1. Sr2CuO2Cl2 (space group I4/mmm): RPBE (remark: it relaxed far from the starting structure) enthalpy of formation -1.96 eV per atom
2. iridarsenite (IrAs2) (space group P21/c): revPBE+D3 enthalpy of formation -0.49 eV per atom